Relaxed structures from a DFT study of interstitial H near the interface of HfO2/SiO2 on Si0.75Ge0.25(001) strained to Si

They can include metastable forms and reference structures, such as a clean host or a free molecule. Learned potentials proposed many of the starting structures, and made any amorphous part.

A periodic cell (Ge44H9Hf66O260Si200, charge +1), relaxed in HSE06:
579
Lattice="10.8885 10.8885 0 -10.8885 10.8885 0 1.0626 -0.3853 38.1647" pbc="T T T"
O -2.581 8.129 0.146
Si 4.293 9.124 0.09
O -8.045 13.642 0.104
O 2.856 13.641 0.089
Si -1.429 9.269 0.201
Si -6.843 14.737 0.228
Si 4.05 14.756 0.223
O -2.56 19.012 0.155
Si -1.398 20.149 0.205
Si 1.598 1.734 0.333
Si 1.97 7.059 0.327
Si -6.816 9.388 0.283
Si 1.554 12.712 0.311
Si 2.002 17.949 0.285
Si -3.69 6.977 0.403
Si -3.627 17.826 0.41
Si -1.755 3.555 0.497
Si -3.397 12.677 0.496
Si 7.492 12.677 0.494
Si -1.75 14.435 0.489
H 3.908 10.567 0.604
Si 0.203 8.108 1.506
Si 0.259 19.026 1.508
Si 3.051 5.486 1.641
Ge -5.301 8.18 1.637
Ge -8.058 10.938 1.552
Si -2.385 10.928 1.643
Si 8.517 10.931 1.632
Si -5.213 13.657 1.62
Si 5.677 13.669 1.614
Si 3.069 16.397 1.637
Ge -2.595 5.375 1.735
Ge 5.652 8.094 1.687
Ge 2.671 11.094 1.721
Ge 0.06 2.742 1.765
Ge 0.052 13.669 1.805
Ge -2.548 16.247 1.755
Si -6.59 12.251 2.94
Ge 1.543 4.196 3.005
Si -1.096 6.762 2.974
Si 1.498 9.434 2.994
Si -9.366 9.521 2.978
Ge -3.876 9.606 2.982
Ge 7.028 9.623 2.979
Si 4.319 12.308 2.998
Ge 1.562 15.122 3.013
Si -1.061 17.674 2.962
Si -3.978 4.088 3.147
Si -6.554 6.802 3.112
Si 4.32 6.759 3.125
Si -3.968 14.968 3.138
Si -1.125 1.282 3.178
Si -1.123 12.161 3.176
Ge -2.482 19.034 4.349
Si -2.545 2.705 4.427
Si 0.191 5.491 4.445
Ge -2.49 8.147 4.353
Si -7.977 8.197 4.374
Si 2.927 8.171 4.396
Si -5.279 10.925 4.383
Si 5.612 10.917 4.396
Ge -7.956 13.61 4.357
Si -2.539 13.591 4.432
Ge 2.916 13.647 4.394
Si -5.242 5.472 4.52
Si -10.631 10.835 4.474
Si 0.265 10.836 4.477
Si -5.232 16.339 4.527
Si 0.197 16.4 4.456
Si -1.162 4.083 5.787
Si 4.257 4.087 5.787
Si -3.85 6.823 5.832
Si 1.559 6.832 5.763
Si 7.042 6.821 5.825
Si -6.606 9.543 5.772
Si -1.142 9.5 5.774
Si 4.284 9.54 5.784
Si -9.302 12.247 5.805
Si -3.912 12.247 5.755
Si 1.588 12.247 5.817
Si 6.979 12.252 5.76
Si -1.157 14.976 5.783
Si 4.266 15.004 5.805
Si 1.57 17.744 5.762
Si -1.146 20.4 5.774
Ge -2.527 10.882 7.133
Ge 8.357 10.881 7.138
Si 0.208 2.723 7.162
Si -2.485 5.462 7.177
Ge 2.907 5.465 7.164
Ge 0.184 8.138 7.179
Si -5.234 8.191 7.169
Si 5.66 8.183 7.172
Si -7.926 10.923 7.17
Si 2.963 10.922 7.179
Ge -5.274 13.596 7.15
Si 0.204 13.614 7.166
Ge 5.613 13.6 7.153
Si -2.482 16.351 7.177
Ge 2.901 16.371 7.173
Ge 0.18 19.033 7.178
Si -1.152 1.361 8.524
Si 1.539 4.094 8.55
Si -6.57 6.816 8.547
Si 4.316 6.808 8.541
Ge -9.323 9.565 8.549
Si -1.154 12.249 8.525
Ge -3.894 15.002 8.546
Ge -3.893 4.114 8.55
Si -1.168 6.788 8.601
Si -3.879 9.528 8.559
Si 7.007 9.529 8.563
Ge 1.565 9.56 8.552
Si -6.598 12.249 8.587
Si 4.292 12.253 8.592
Si 1.54 14.987 8.551
Si -1.166 17.679 8.599
Si 2.945 2.785 9.9
Si -5.263 5.464 9.949
Si 5.626 5.463 9.948
Si -2.53 8.177 9.942
Si 8.358 8.176 9.943
Si -5.197 10.908 9.933
Si 0.142 10.886 9.914
Si 5.689 10.908 9.937
Si 11.03 10.887 9.914
Si 2.944 13.676 9.903
Si 0.206 5.438 9.951
Ge -7.926 8.169 9.958
Ge 2.965 8.164 9.957
Ge -2.531 13.578 9.952
Ge 8.359 13.577 9.953
Si 0.204 16.327 9.952
Si 1.549 1.389 11.128
Si 1.549 12.277 11.129
Si -1.187 4.105 11.284
Si -3.907 6.825 11.281
Si 1.56 6.797 11.327
Si 6.98 6.824 11.28
Si -1.198 9.537 11.35
Si 4.375 9.55 11.287
Si 9.691 9.538 11.35
Si -6.513 9.551 11.285
Si -1.188 14.993 11.283
Si 1.559 17.687 11.327
Si 4.303 4.106 11.355
Si -3.891 12.222 11.397
Si 6.999 12.223 11.398
Si 4.303 14.996 11.357
Ge 0.168 2.649 12.544
Ge -7.933 10.986 12.501
Ge 2.955 10.985 12.502
Ge 0.167 13.537 12.544
Ge -2.562 5.469 12.685
Si 2.974 5.528 12.704
Ge -5.204 8.183 12.749
Si 0.202 8.172 12.677
Ge 5.685 8.182 12.75
Ge -2.563 16.357 12.685
Si 2.974 16.418 12.704
Si 0.202 19.06 12.677
Si -2.555 10.855 12.799
Si 8.333 10.854 12.8
Si -5.233 13.613 12.76
Si 5.656 13.613 12.76
Ge 1.561 4.068 13.88
Si -9.248 9.585 13.865
Si 1.64 9.584 13.866
Ge 1.56 14.956 13.88
Si -1.153 6.842 14.068
Si -6.607 12.213 14.068
Si -1.124 12.196 14.06
Si 4.281 12.213 14.067
Si 9.766 12.196 14.06
Si 6.978 14.986 14.15
Si -1.154 17.73 14.068
Si -6.656 6.909 14.184
Si 4.232 6.908 14.184
Si -3.911 14.986 14.15
Ge -3.856 9.513 14.348
Ge 7.033 9.513 14.349
Si 2.633 2.493 15.228
Si 0.016 5.202 15.22
Si 2.633 13.381 15.228
Si 0.015 16.09 15.22
Si 0.545 0.166 15.29
Si -2.188 2.959 15.309
Si -7.636 8.766 15.343
Si 3.252 8.766 15.343
Si 0.544 11.054 15.291
Si -2.189 13.847 15.31
Si -5.05 5.75 15.446
Si 5.838 5.75 15.446
Si -5.838 10.415 15.386
Si 5.051 10.414 15.386
Si -2.638 7.819 15.628
Si 8.25 7.819 15.628
O 1.558 1.369 15.723
O 1.558 12.257 15.723
O -1.086 4.093 15.772
O -1.086 14.981 15.772
O -3.825 6.737 15.88
O 7.063 6.737 15.88
H 0.776 5.809 16.331
H 0.776 16.697 16.33
O 3.055 3.288 16.573
O -2.73 13.081 16.646
O 8.159 13.081 16.645
O 3.054 14.176 16.573
O 0.303 10.235 16.692
O 0.304 21.123 16.692
O 2.474 8.644 16.812
H -5.595 10.842 16.793
H 5.292 10.843 16.793
O 2.475 19.533 16.812
O 5.121 5.39 16.862
O 5.123 16.278 16.862
O -1.988 8.061 17.118
O -1.989 18.949 17.118
Si 1.277 9.357 17.669
Si 1.277 20.245 17.669
Si 2.584 3.374 18.117
Si -3.033 13.596 18.149
Si 7.856 13.596 18.149
Si 2.584 14.262 18.117
O -4.422 14.421 18.05
O 6.466 14.42 18.051
O 1.065 3.976 18.226
O -0.847 5.906 18.16
O 1.065 14.864 18.226
O -0.847 16.795 18.16
Si 5.311 4.637 18.271
Si 5.311 15.525 18.271
Si -1.097 7.492 18.358
O 0.333 8.245 18.364
Si -1.096 18.381 18.358
O 0.333 19.134 18.364
O -1.668 3.468 18.625
O -1.668 14.356 18.625
O -8.224 12.787 18.74
O 2.664 12.787 18.741
O 3.821 4.209 18.778
Si -0.39 4.482 18.801
O -8.927 10.261 18.821
O 1.962 10.26 18.821
O 3.822 15.098 18.777
Si -0.39 15.37 18.801
O -3.424 12.377 19.107
O 7.467 12.375 19.106
O -4.947 5.56 19.442
O 5.941 5.56 19.442
Si -8.835 11.636 19.674
Si 2.054 11.636 19.674
O -1.871 7.739 19.787
O -1.87 18.628 19.787
O 0.549 1.249 20.039
O 0.549 12.137 20.039
O -4.233 10.068 20.125
O 6.657 10.068 20.124
O -0.18 4.709 20.373
Si -3.366 11.427 20.4
Si 7.523 11.427 20.399
O -0.18 15.597 20.373
O -1.775 11.133 20.604
O 9.114 11.134 20.605
Si -4.516 5.18 20.959
O -7.973 11.458 21.02
O 2.915 11.458 21.02
Si -4.518 16.068 20.959
Si -0.509 1.019 21.21
O -3.077 4.526 21.242
Si -0.51 11.906 21.209
O -3.078 15.415 21.241
Si -1.698 7.978 21.384
Hf -4.9 8.789 21.449
Hf 5.988 8.789 21.448
Si -1.699 18.867 21.384
O -5.624 15.045 21.589
O 5.265 15.046 21.589
O -4.524 6.652 21.658
O 6.363 6.652 21.658
O 3.237 5.756 21.828
O -0.539 8.938 21.773
O -3.832 12.093 21.786
O 7.056 12.094 21.784
O 3.236 16.646 21.827
O -0.541 19.827 21.776
Hf -1.188 4.453 21.983
O -6.743 8.224 22.04
O 4.146 8.224 22.044
Hf -1.189 15.341 21.983
O -0.865 2.403 22.052
O -0.866 13.291 22.051
O -1.581 6.565 22.227
O -3.047 8.549 22.194
O 7.84 8.548 22.193
O -1.582 17.453 22.227
O 2.841 3.144 22.326
O 1.55 7.703 22.308
O 2.841 14.033 22.326
Si 3.875 15.255 22.35
O 1.55 18.593 22.307
Si 3.875 4.366 22.35
O 0.149 0.272 22.491
Si 3.008 7.185 22.53
O 0.147 11.16 22.49
Si 3.008 18.075 22.529
O -5.48 10.251 22.731
O 5.408 10.251 22.729
Hf -7.764 11.921 22.929
Hf 3.125 11.921 22.929
O 0.378 4.799 23.305
Hf 0.692 9.231 23.287
O 0.377 15.688 23.303
Hf 0.692 20.121 23.287
O -8.3 9.956 23.441
O 2.587 9.956 23.44
Hf -3.323 6.627 23.481
Hf -3.324 17.515 23.48
Hf -4.319 11.731 23.676
Hf 6.569 11.732 23.674
O -6.009 12.818 23.727
O 4.88 12.819 23.726
O 1.576 1.817 23.878
O 1.575 12.705 23.875
O 3.83 4.595 24.005
O -4.429 5.002 23.983
O 3.83 15.484 24.005
O -4.431 15.89 23.984
Hf -0.461 1.54 24.104
O -2.045 4.858 24.102
Hf -0.462 12.427 24.102
O -2.046 15.747 24.101
O 3.339 7.205 24.203
O -5.018 7.6 24.204
O 5.87 7.6 24.205
O -2.493 12.867 24.157
O 8.396 12.867 24.156
O 3.339 18.095 24.201
Hf 1.833 3.827 24.331
Hf -6.452 9.188 24.281
Hf 4.437 9.187 24.278
Hf 1.833 14.715 24.328
O 0.564 7.824 24.817
O 0.563 18.713 24.817
Hf -0.474 6.028 24.883
O -2.172 7.432 24.938
O -0.257 10.609 24.89
O 10.634 10.609 24.891
Hf -0.474 16.917 24.88
O -2.172 18.322 24.935
O -4.678 10.15 25.048
O 6.21 10.15 25.045
Hf 5.03 5.911 25.147
Hf 5.031 16.8 25.146
O -7.186 11.216 25.226
O 3.702 11.217 25.223
Hf -3.4 14.49 25.171
Hf 7.489 14.49 25.17
O 0.106 3.06 25.415
O 0.105 13.948 25.412
O 1.365 5.479 25.611
O 1.364 16.368 25.609
O -4.325 12.561 25.681
O 6.564 12.56 25.679
Hf -6.362 13.072 25.859
Hf 4.526 13.073 25.857
O 2.703 3.004 26.049
O 2.703 13.891 26.045
O -5.314 14.891 26.092
O 5.575 14.891 26.09
Hf 2.146 7.311 26.165
O -7.19 8.769 26.181
O 3.698 8.769 26.179
Hf 2.145 18.2 26.164
O -4.201 6.263 26.487
O 6.688 6.263 26.485
O 3.744 6.02 26.668
O -2.286 9.759 26.675
O 8.602 9.761 26.672
O 3.743 16.909 26.665
O -1.111 5.99 26.761
O -1.112 16.879 26.758
Hf -2.596 7.572 26.935
Hf 8.293 7.573 26.932
Hf -0.368 10.423 26.941
Hf 10.521 10.422 26.942
Hf -4.068 10.637 26.906
Hf 6.821 10.639 26.902
O 1.45 0.768 27.019
O 1.271 9.114 27.028
O 1.449 11.656 27.014
O 1.273 20.004 27.028
O -2.912 3.746 27.067
Hf -7.876 10.465 27.065
Hf 3.012 10.466 27.061
O -2.913 14.635 27.067
O -0.965 1.45 27.199
O -0.967 12.339 27.199
Hf 0.929 2.706 27.312
Hf 0.928 13.594 27.309
O -6.207 11.786 27.505
O 4.681 11.785 27.502
O -4.389 8.817 27.718
O 6.499 8.818 27.713
Hf -4.387 4.912 28.051
Hf -4.387 15.801 28.051
O 1.929 6.891 28.224
O -0.921 7.924 28.178
O 1.928 17.78 28.221
O -0.921 18.815 28.173
O -3.637 12.021 28.336
O 7.252 12.021 28.334
O -0.511 3.906 28.359
O -0.51 14.795 28.355
O 2.232 3.778 28.48
Hf -2.025 13.38 28.532
Hf 8.864 13.379 28.532
O 2.233 14.665 28.474
Hf 3.369 5.462 28.649
O -5.99 14.566 28.63
O 4.899 14.564 28.628
Hf 3.369 16.351 28.644
O -2.87 6.163 28.702
O -2.871 17.054 28.7
Hf -0.938 5.851 28.898
Hf -0.939 16.74 28.895
O -5.681 6.391 29.002
O 5.208 6.392 29.003
O -8.124 9.706 29.029
O 2.764 9.706 29.024
O -0.275 10.319 29.025
O 10.614 10.321 29.025
Hf 0.823 8.502 29.129
Hf 0.824 19.392 29.128
Hf 5.587 12.763 29.349
Hf -5.303 12.764 29.352
O 0.913 1.861 29.523
Hf -5.124 8.326 29.545
Hf 5.766 8.327 29.538
O 0.913 12.748 29.518
O -3.6 14.344 29.564
O 7.289 14.344 29.564
O -5.493 10.474 29.802
O 5.395 10.474 29.799
O -7.164 12.389 30.06
O 3.725 12.388 30.056
O 0.167 6.93 30.272
O 0.165 17.82 30.269
Hf 2.35 2.961 30.36
O -1.632 12.749 30.424
O 9.255 12.747 30.424
Hf 2.35 13.85 30.353
O 2.886 5.1 30.538
O -3.513 8.207 30.531
O 7.376 8.212 30.527
O 2.884 15.987 30.531
Hf -7.286 10.356 30.675
Hf 3.6 10.358 30.668
Hf -0.004 11.365 30.733
Hf 10.884 11.365 30.736
O -1.351 4.632 30.921
O -1.353 15.525 30.907
O 4.41 8.473 31.048
O 0.9 9.348 31.039
O 0.897 20.238 31.039
O -6.479 8.472 31.054
O -5.038 13.373 31.402
O 5.851 13.369 31.399
Hf -2.967 14.116 31.549
Hf 7.922 14.116 31.548
O 1.942 0.834 31.76
O 1.063 3.675 31.828
O 1.943 11.725 31.757
O 1.059 14.564 31.818
Si -0.308 4.48 32.131
Si -3.177 8.402 32.094
Si 7.711 8.404 32.091
Si -0.31 15.373 32.117
O 3.507 3.38 32.222
O -3.818 4.911 32.24
O 3.506 14.268 32.216
O -3.811 15.801 32.249
Hf 0.268 7.852 32.289
Hf 0.268 18.742 32.288
O 2.397 7.205 32.422
O -1.719 7.843 32.361
O -1.01 10.976 32.434
O 9.875 10.977 32.437
O 2.394 18.092 32.416
O -1.721 18.73 32.358
O -3.426 9.945 32.477
O 7.46 9.947 32.477
Hf 2.513 5.177 32.613
Hf 2.51 16.066 32.604
Si -6.062 13.477 32.668
Si 4.826 13.479 32.663
O 0.351 5.799 32.777
O -3.075 12.588 32.796
O 7.812 12.591 32.801
O 0.347 16.688 32.768
O -4.381 7.582 32.912
O 6.506 7.583 32.908
O -7.673 9.83 32.858
O 3.218 9.833 32.852
O -6.641 12.001 33.045
O 4.247 12.005 33.048
O 4.734 5.945 33.099
Hf -6.833 7.943 33.112
Hf 4.063 7.947 33.097
Si -2.479 11.127 33.079
Si 8.407 11.129 33.081
Si -8.146 11.351 33.145
Si 2.743 11.353 33.14
O 4.733 16.832 33.101
O -1.11 3.57 33.245
Si -4.508 5.933 33.243
Si 6.38 5.935 33.245
O -1.121 14.464 33.228
O -5.462 14.189 34.009
O 5.425 14.193 34.004
O 0.308 8.693 34.094
O 0.298 19.586 34.091
O 1.92 0.77 34.463
O 1.921 11.662 34.46
O 2.457 5.214 34.582
O 2.438 16.074 34.571
O -3.694 5.834 34.656
O -2.624 10.94 34.704
O 8.255 10.939 34.706
O -3.709 16.733 34.668
Si -0.902 3.412 34.897
Si -0.912 14.309 34.879
O 3.449 7.63 34.98
O 3.418 18.485 34.974
O 0.624 2.869 35.247
O 0.617 13.768 35.224
O -1.259 4.884 35.447
O -1.609 7.436 35.416
O -2.088 13.37 35.431
O 8.804 13.364 35.441
O -1.266 15.779 35.434
O -1.626 18.337 35.416
O 3.485 2.517 35.5
Si -0.119 8.118 35.525
O 3.483 13.413 35.498
Si -5.78 13.662 35.531
Si 5.108 13.67 35.525
Si -0.127 19.006 35.52
Si 1.956 1.935 35.593
Si -2.398 6.04 35.619
Si 2.472 6.468 35.59
Si 1.949 12.845 35.569
Si -2.403 16.934 35.617
Si 2.443 17.324 35.588
Si -3.082 12.111 35.71
Si 7.801 12.112 35.712
O -4.691 12.442 35.667
O 6.19 12.444 35.664
O 0.968 6.985 35.908
O 0.939 17.851 35.886
O -0.079 9.193 36.78
O -5.45 14.65 36.793
O 5.44 14.657 36.786
O -0.073 20.075 36.778
H 5.917 9.135 36.941
O 1.844 12.158 37.04
O 1.869 1.234 37.051
O 2.914 5.917 37.063
O -3.027 5.974 37.116
O 2.846 16.749 37.062
O -3.016 16.861 37.124
H -5.1 9.578 37.245
O -2.774 11.647 37.22
O 8.087 11.641 37.225
H -0.198 3.613 37.347
H -0.167 14.495 37.35
O -6.865 7.907 37.977
O 3.93 8.011 38.123
